Calculated properties

Task: estimate the r2SCAN result for BaMn3FeF11 (space group C2).
Answer: magnetic moment 0.00 μB/atom